Computed values

1. Pd2Si in Pnma, no. 62: r²SCAN distance between the nearest palladium and silicon atoms 2.34 angstrom
2. Ca5As4 in Cmce, no. 64: r2SCAN+rVV10 dE_g/dP -28.8 meV/GPa, theoretical bandgap volume deformation potential α_V 1.49 eV, theoretical volume deformation potential of the minimum direct band gap 0.58 eV, bulk modulus (K) 51.8 GPa